Crystal	Symmetry	System	Theory	Remark	Result
Sc₅SeS₅(010)	P-1, no. 2	5.5 Å film	HSE12s	-	density of states within about 0.2 eV of the Fermi level 0.345 states/eV per atom
WPtAu(110)	P4/nmm, no. 129	9.8 Å film	HSE06	-	density of states within about 0.2 eV of the Fermi level 0.406 states/eV per atom
MgSc₃Pd₂	P4/mmm, no. 123	-	SCAN+rVV10	-	density of states within about 0.2 eV of the Fermi level 0.665 states/eV per atom
AuInBi(11-20)	P6₃mc, no. 186	9.0 Å film	rev-vdW-DF2	-	density of states within about 0.2 eV of the Fermi level 0.358 states/eV per atom
HfZrBi(100)	Pnma, no. 62	11.2 Å film	HISS+SOC	-	density of states within about 0.2 eV of the Fermi level 0.675 states/eV per atom
CrRuIrGa	F-43m, no. 216	-	r²SCAN	not the ground state	density of states within about 0.2 eV of the Fermi level 0.143 states/eV per atom; spin polarisation near the Fermi level 66.13 %; shear modulus (Hill average) 136.7 GPa; Young's modulus (Hill average) 346.9 GPa; elastic constant C11 389.6 GPa; elastic constant C12 181.4 GPa
Sc₃RhGa₃Si₂(10-10)	P-62m, no. 189	5.7 Å film	PBEsol	-	density of states within about 0.2 eV of the Fermi level 0.543 states/eV per atom
Au₂GeBi₂(110)	P-1, no. 2	7.7 Å film	HLE17	-	density of states within about 0.2 eV of the Fermi level 0.385 states/eV per atom
Ta₂Mo₂C₃(001)	C2/m, no. 12	10.4 Å film	r²SCAN	-	density of states within about 0.2 eV of the Fermi level 0.353 states/eV per atom
Pd₃ZnIn₂	P4/mmm, no. 123	-	PBEsol	-	density of states within about 0.2 eV of the Fermi level 0.354 states/eV per atom
BaIr₂BAs(100)	I4mm, no. 107	9.9 Å film	r²SCAN	-	density of states within about 0.2 eV of the Fermi level 0.384 states/eV per atom
WFePt₂(110)	P4/mmm, no. 123	7.7 Å film	PBEsol	-	density of states within about 0.2 eV of the Fermi level 0.825 states/eV per atom; spin polarisation near the Fermi level -19.74 %; largest spin moment on one atom 3.085 μB
Mg₂ScZn(100)	I4/mmm, no. 139	11.3 Å film	HSE06	doubtful	density of states within about 0.2 eV of the Fermi level 0.596 states/eV per atom
BeCu(110)	Pm-3m, no. 221	9.4 Å film	LDA	-	density of states within about 0.2 eV of the Fermi level 0.265 states/eV per atom
BaCaAu₂(110)	Fm-3m, no. 225	8.0 Å film	MS0	doubtful	density of states within about 0.2 eV of the Fermi level 0.748 states/eV per atom
Pt6Ni2Al	C2/m	-	r2SCAN+rVV10	-	density of states within about 0.2 eV of the Fermi level 0.650 states/eV per atom; spin polarisation near the Fermi level -30.50 %; largest spin moment on one atom 0.972 μB
CrMn2Ni	Fm-3m	(110) surface, 8.0 Å film	rMS-RPBEl	doubtful	density of states within about 0.2 eV of the Fermi level 0.622 states/eV per atom; spin polarisation near the Fermi level 0.73 %; largest spin moment on one atom 3.583 μB
Pd₆Ge₂As	P-62m, no. 189	-	PBEsol	-	density of states within about 0.2 eV of the Fermi level 0.177 states/eV per atom
Au3Ag	I4/mmm	(100) surface, 8.1 Å film	r2SCAN+SOC	doubtful	density of states within about 0.2 eV of the Fermi level 0.335 states/eV per atom
HgSn3SbAs	P21/m	(100) surface, 8.7 Å film	BEEF-vdW	-	density of states within about 0.2 eV of the Fermi level 0.367 states/eV per atom
LiFeO₃(100)	Pnna, no. 52	4.8 Å film	PBEsol	not the ground state	density of states within about 0.2 eV of the Fermi level 0.531 states/eV per atom; spin polarisation near the Fermi level -14.14 %
BaMn₂Bi₂(101)	I4/mmm, no. 139	8.6 Å film	r²SCAN	not the ground state	density of states within about 0.2 eV of the Fermi level 0.356 states/eV per atom; spin polarisation near the Fermi level -40.50 %; largest spin moment on one atom 4.569 μB
SrNiSi2	R-3m	-	HSE06	-	density of states within about 0.2 eV of the Fermi level 0.245 states/eV per atom; mean Fermi velocity 7.760 10⁵ m/s
MgLa₂Y(100)	I-4m2, no. 119	9.9 Å film	HISS	-	density of states within about 0.2 eV of the Fermi level 1.144 states/eV per atom